HSE06 on r2SCAN geometries gives an O atom (bonded to 2 In and 1 Ga; 3.38 Å from the defect) at interstitial H (charge -1; as H on metal; nearest metals In at 1.8 Å, In at 2.2 Å, Ga at 3.0 Å, Zn at 3.6 Å and In at 3.7 Å) in amorphous In-Ga-Zn-O (In:Ga:Zn = 3:2:1) (remark: such values missed their lab check; a learned potential made the glass; usually not the lowest form at this charge; includes a lasting rearrangement of the glass) a quadrupole coupling C_Q of ¹⁷O of 5.46 MHz.
r2SCAN+rVV10 gives an adsorbed Ti monomer on compressively strained Ir(111) (1.5%, biaxial) a distance to the nearest Ir atom (at the easiest hop's saddle) of 2.29 Å, a height above the clean surface's outermost atom (at the easiest hop's saddle) of 1.87 Å, a Bader charge (at the easiest hop's saddle) of 1.33 e and a magnitude of its Hirshfeld spin moment (at the easiest hop's saddle) of 0.00 μB.
RPBE predicts that Ru (ruthenium) (Fm-3m) (stretched along [111] with all other stress components relaxed to a constant 4 GPa hydrostatic pressure, stress and strain in excess of their hydrostatic values) (remark: past the first instability in r2SCAN) has a true tensile stress (at 5% tensile strain) of 24.5 GPa, a true tensile stress (at 7.5% tensile strain) of 33.4 GPa, a true tensile stress (at 10% tensile strain) of 40.2 GPa, a true tensile stress (at 12.5% tensile strain) of 44.9 GPa, a true tensile stress (at 15% tensile strain) of 47.8 GPa and a true tensile stress (at 17.5% tensile strain) of 49.2 GPa.
DFT (PBEsol) gives polar Pca2₁ ZrO2 containing Pr on 6.25% of cation sites together with compensating O-site vacancies on 1.56% of O sites (cell relaxed to zero stress, single Zr30Pr2O63 SQS, all units switched together via the tetragonal structure) (remark: the same calculation in r2SCAN+rVV10 missed its lab check; real films switch at far lower fields) an intrinsic coercive field from the path's steepest slope (forward) of 7.2 MV/cm and an intrinsic coercive field from the path's steepest slope (backward) of 4.2 MV/cm.
one-shot HSE06 on r2SCAN+rVV10 orbitals and geometries predicts that a slab model of the monoclinic ZrO2 (-111) surface (P21/c, free-standing, 6 cation layers) (2×1 supercell, non-passivated, 2 La_Zr and 1 V_O in each 89 Å² cell, dopants placed in the outermost cation layer) (remark: not checked against measurements) has a solution energy (taking up hexagonal La2O3 and giving off monoclinic ZrO2) of -0.736 eV per La.
PBEsol ΔSCF on r2SCAN geometries predicts that a complex of a Ga vacancy and a Si-on-In substitution in CuAu-I ordered In0.5Ga0.5As (P-4m2) (In and Ga in alternate (001) planes (the real alloy is mostly random), charge -2, atom: Si with 4 As at 2.36 to 2.44 Å, part of the defect) (remark: such values missed their lab check; one k-point can split like atoms by about 0.3 eV; the frozen core may make Si's shifts 10 to 20% too large) has a core-level Si 2p binding-energy shift (relative to Si on Ga's site at charge +1) of -0.83 eV.
binary-encounter-Bethe (BEB) theory on G0W0 levels//ωB97X-D3(BJ) predicts that gaseous AuCl(PH3) (name: chloro(phosphine)gold) (remark: not checked against measurements) has a total electron-impact ionization cross section at 70 eV of 15.2 Å², a total electron-impact ionization cross section at 100 eV of 14.6 Å², a total electron-impact ionization cross section at 200 eV of 11.4 Å², a total electron-impact ionization cross section at 500 eV of 6.65 Å² and a total electron-impact ionization cross section at 1000 eV of 4.02 Å².
r2SCAN meta-GGA predicts that a complex of a Si-on-Al substitution and a Ge-on-Al substitution in corundum (alumina) (most stable configuration of each charge state) (remark: not checked against measurements) has a lowest principal value of the elastic dipole (positive if it expands the crystal) (charge 0) of 10.3 eV, a middle principal value of the elastic dipole (positive if it expands the crystal) (charge 0) of 15.6 eV and a highest principal value of the elastic dipole (positive if it expands the crystal) (charge 0) of 15.6 eV.
r2SCAN meta-GGA gives (10-10) cleavage of AlNTi2 (P6_3/mmc) (MAX-phase structure, a corrugated cut whose sides interlock by 0.86 Å, with Al outermost on both sides) a longitudinal elastic stiffness along the plane's normal of 338 GPa.
HISS predicts that a complex of a H interstitial defect and a Cl-on-C substitution in 4H-silicon carbide (k-type C site, M = 1 μB (q = +1), M = 0 μB (q = 0), metastable structure at q = 0) (remark: depends on the cell's size; such values missed their lab check) has an emission width at 0 K (hole capture at charge 0) of 0.51 eV.
r2SCAN-D4/SMD//B3LYP-D4 gives the aqueous cleavage of the Si-Si bond of Si(OH)2-Si on an edge of a ten-atom cage cut from silicon and capped with H, as on a (100) face (a cluster model of silicon) by F⁻ with NH4⁺ (3 further explicit waters, etchant at 1 mol/L, its parts already together, associative path) (remark: this method missed its lab check) a Gibbs energy of the reactant complex relative to the separated reactants (25 °C) of 3.1 kJ/mol, a Gibbs energy of the first transition state relative to the separated reactants (Si-F forms, 25 °C) of 35.2 kJ/mol, a Gibbs energy of the first intermediate relative to the separated reactants (adduct, 25 °C) of 21.9 kJ/mol, a Gibbs energy of the second transition state relative to the separated reactants (Si-Si breaks, 25 °C) of 28.4 kJ/mol, a Gibbs energy of the second intermediate relative to the separated reactants (with the bond broken and a new group on the center, 25 °C) of 10.7 kJ/mol and a Gibbs energy of the third transition state relative to the separated reactants (H transfer, 25 °C) of 9.2 kJ/mol.
r2SCAN meta-GGA predicts that an O atom (bonded to 1 In and 2 Ga at 1.89 to 2.02 Å) in amorphous In-Ga oxide (In:Ga = 1:2) (defect-free, quenched sample 7) (remark: such values missed their lab check; a learned potential made the glass) has a quadrupole coupling C_Q of ¹⁷O of 4.23 MHz and a field-gradient asymmetry η of 0.65.
r2SCAN meta-GGA gives interstitial Pt in alpha-Ga2O3 (R-3c) (remark: the guest may have taken a host atom's site) a Bader charge of the Pt atom (defect charge +4) of 1.54 e.
optB88-vdW on rev-vdW-DF2 geometries gives an ordered monolayer of the carboxylic acid C12H25NO2 (R-COOH → RCOO* + H*, R = 11-aminoundecyl, H* on a surface anion) on bare rutile TiO2(110) (3.49 molecules per nm², 2 per cell) (remark: this kind of calculation missed its lab check; sensitive to the slab's thickness; such changes were mostly too negative; protons moved, so the layer isn't quite the equation's product) a change in work function on coating (the step in the vacuum level, with no band bending) of -2.48 eV.
r2SCAN+rVV10 predicts that a neutral 180-degree domain wall in single-layer GeS with the SnS structure (at +4% strain along the armchair axis with the other axis held, started on a row with an upper metal, two walls per 6 cells) (remark: not checked against measurements; the wall may be at a saddle, and functionals differ widely) has a wall energy (negative if stripes are preferred) of 248.64 meV/Å and a peak polar displacement between the walls as a share of the uniform layer's of 1.08.
PBEsol ΔSCF on HSE06 geometries gives a Si atom (bonded to 1 N at 1.78 Å and 3 C at 1.91 to 1.94 Å; bonded to the added N; 1.3 Å into the 4H-SiC from the interface at the C face (000-1) of 4H-SiC) at a C dangling bond (backed by three Si) with N in place of the C (charge 0; 0.9 Å into the 4H-SiC from the interface at the C face (000-1) of 4H-SiC) in a stack of 4H-SiC/SiO2 heterostructure formed on the polar faces (remark: atoms' shifts narrowly missed their lab check; one small model of the interface; the frozen core made Si's shifts 12% too large in test molecules) a core-level Si 2p binding-energy shift (relative to the mean line inside the 4H-SiC without the defect) of 0.72 eV, an initial-state part of the Si 2p shift (relative to the mean line inside the 4H-SiC without the defect) of 0.58 eV and a final-state (screening) part of the Si 2p shift (relative to the mean line inside the 4H-SiC without the defect) of 0.14 eV.
optB88-vdW//rev-vdW-DF2 predicts that SiHCl3* → SiCl3* + H* on the Si-terminated TaSi2(10-12) surface with 3.9 N(CH3)2/nm² preadsorbed (slab cell with a surface area of 1.53 nm²) (remark: the same calculation in rev-vdW-DF2 missed its lab check on clean surfaces' barriers; the barrier may be too low, as DFT didn't follow the whole path) has an activation barrier from the adsorbed reactant of 1.23 eV and an energy of the transition state relative to the gas-phase reactant of 0.75 eV.
HSE06 at r2SCAN's lattice predicts that a complex of an O-on-N substitution and a Hf-on-Al substitution in AlN (aluminum nitride) (charge 0, Cs symmetry, atom: the defect's O, with 3 Al and 1 Hf as neighbours) has a single-atom (Einstein) wavenumber (stiffest axis, with all other atoms held) of 691 cm-1.
harmonic transition-state theory on optB88-vdW//rev-vdW-DF2 predicts that the reaction AlH(CH3)2* → AlH(CH3)* + CH3* on Al/Ni-terminated NiAl(110) precovered with 2.4 (Cp) per nm² (slab cell with a surface area of 1.64 nm²) (remark: the same calculation in rev-vdW-DF2 missed its lab check on clean surfaces' barriers; the layer rearranges into a higher form than its reference, and a lower one may exist; the search may have missed a lower arrangement of the layer) has a log10 of the forward rate constant in s⁻¹ (200 °C) of 5.7, a log10 of the forward rate constant in s⁻¹ (300 °C) of 7.0 and a log10 of the forward rate constant in s⁻¹ (400 °C) of 7.8.
DFT (PBEsol) gives La_i migration in InP (indium phosphide) (path: the lowest for long-range travel, charge +3) a migration barrier of 0.88 eV.
ωB97M-V/SMD//B3LYP-D4 gives the aqueous cleavage of the Si-C bond of SiF3-C≡CH (a cluster model of a low-k film, as made or after a plasma) by acid hydrolysis with H3O⁺ (extra explicit waters: 3, etchant: 1 M, mechanism: associative) (remark: this method missed its lab check; probably too high, as the hydronium must stay beside the bond) a Gibbs energy barrier at 25 °C (largest rise from the reactants or any minimum reached first) of 126.0 kJ/mol, a log10 of the Eyring rate per bond in s⁻¹ (25 °C, 1 mol/L of etchant) of -9.3 and a log10 of the second-order Eyring rate constant per bond in L mol⁻¹ s⁻¹ (25 °C, dilute limit) of -9.3.
HSE06 hybrid DFT gives a complex of an O vacancy and an Ag-on-Zn substitution in ZnO (zinc oxide) (charge 0, spin 1/2, about Cs symmetry, nucleus: O with 4 Zn at 1.94 to 2.00 Å, 4.35 Å from the atom with the most spin, mean of 2 alike) (remark: this charge is never the stable one) a net p spin on the atom (in its PAW sphere) of 0.019 electrons.
r2SCAN+rVV10 predicts that the reaction N-H* + N-Zr(NMe2)3* → (N)2Zr(NMe2)2* + HNMe2 (later ligand exchange; following N-H* + Zr(NMe2)4 → N-Zr(NMe2)3* + HNMe2; the grafted Zr is bonded to one NH and one NH2 of the surface) on β-Si3N4(0001) with 6.0 NH2 and 6.0 NH per nm² (1.50 nm² cell) (remark: charges from the smooth valence density) has a Bader charge of the reacting H atom at the transition state of 0.48 e and a Bader charge of the reacting Zr atom at the transition state of 2.42 e.
r2SCAN meta-GGA gives an O atom (bonded to 2 In and 2 Ga; 2.29 Å from the defect) at an O vacancy (charge +2; the missing O was bonded to 1 In and 2 Ga; nearest metals Ga at 2.1 Å, In at 2.2 Å, Ga at 2.6 Å, Ga at 2.8 Å and In at 3.6 Å) in amorphous In-Ga oxide (In:Ga = 2:1) (remark: such values missed their lab check; a learned potential made the glass; includes a lasting rearrangement of the glass) a quadrupole coupling C_Q of ¹⁷O of -2.95 MHz and a field-gradient asymmetry η of 0.44.
r2SCAN-D4/SMD//B3LYP-D4 gives the aqueous cleavage of the Si-H bond of SiH3-H by OH⁻ with N(CH3)4⁺ (3 further explicit waters, etchant at 1 mol/L, its parts already together, associative path) (remark: this method missed its lab check; rough, as its top isn't a saddle) a Gibbs energy barrier at 25 °C (largest rise from the reactants or any minimum reached first) of 46.9 kJ/mol and a log10 of the Eyring rate per bond in s⁻¹ (25 °C, 1 mol/L of preassociated etchant) of 4.6.
harmonic transition-state theory on rev-vdW-DF2 gives splitting of Mo(CH3NCH2)* into Mo* and CH3NCH2* on Si-terminated Mo3Si(110) precovered by 17.7 Si per square nanometre (slab cell with a surface area of 1.35 nm²) (remark: this method missed its lab check on clean surfaces' barriers; the surface itself rearranges; an adsorbed state may be short-lived; the barrier may be too high, as the path starts above the reactants' lowest state; the search may have missed a lower arrangement of the layer; only an estimate, as no saddle converged) a log10 of the backward rate constant in s⁻¹ (300 °C, per site at unit coverages) of 0.3.
DD-r2SCAN gives a complex of an Y-on-Zr substitution and a C-on-O substitution in ordered Hf0.5Zr0.5O2 (Pc) (ordered alloy, ground-state structure in each charge state) (remark: not checked against measurements) a relaxation volume (charge +1, Fermi level at the valence band top) of 9.6 Å³, a relaxation volume (charge +1, Fermi level at the conduction band bottom) of 11.8 Å³, a slope of the formation energy with tensile biaxial strain in the (001) plane (charge +1, Fermi level at the valence band top) of -214 meV/% and a slope of the formation energy with tensile strain under uniaxial stress along [100] (charge +1, Fermi level at the valence band top) of 0 meV/%.
r2SCAN meta-GGA predicts that an O atom (bonded to 2 In and 2 Ga; 3.05 Å from the defect) at interstitial H (charge -1; as H on metal; nearest metals Ga at 1.8 Å, In at 2.1 Å, In at 2.3 Å, In at 3.0 Å and Ga at 3.3 Å) in a-InGaO (In:Ga = 1:1) (remark: not checked against measurements; a learned potential made the glass; usually not the lowest form at this charge; without the cell's charged background, about 0.2 eV higher per unit of positive charge; with the core hole its sign may differ) has an initial-state O 1s binding-energy shift (relative to its element's mean in the defect-free film) of 0.47 eV and an initial-state O 1s binding-energy shift (relative to the same atom without the defect) of -0.11 eV.
RPBE at r2SCAN's lattice predicts that a complex of a H interstitial defect and a S-on-N substitution in BN (boron nitride) (F-43m) (charge 0, C3v symmetry, local vibrational mode: the highest of 2, mainly a stretch of B-H) has a harmonic wavenumber of 2837 cm-1.
harmonic transition-state theory on optB88-vdW//rev-vdW-DF2 predicts that the reaction CH3CHCH* → CH3CCH* + H* on Al-terminated Ni2Al3(10-11) (remark: the same calculation in rev-vdW-DF2 missed its lab check on barriers) has a log10 of the forward rate constant in s⁻¹ (200 °C) of 8.6, a log10 of the forward rate constant in s⁻¹ (300 °C) of 9.4, a log10 of the forward rate constant in s⁻¹ (400 °C) of 10.0 and a log10 of the backward rate constant in s⁻¹ (300 °C, per site at unit coverages) of 4.8.
ωB97X-D3(BJ) gives gaseous Ti(CH3)(OOH)Cl2 a dipole moment of 2.44 D.
r2SCAN+rVV10 with PBEsol's Born charges and ε∞ gives PbTiO3 (perovskite) ((110) thin film at an equibiaxial strain of +2%, P1 phase, pseudocubic coordinates with a ≤ b, single-domain response at fixed strain and 0 K) (remark: this method missed its lab check; the cell is polar, so this may be a frozen ferroelectric's response; r2SCAN+rVV10 missed a lab check of how strain shifts anatase's soft mode) a polarization induced by 1 MV/cm (normal to the film, in the softer sense) of 6.81 μC/cm² and an energy density stored at 1 MV/cm (normal to the film, in the softer sense) of 3.45 J/cm³.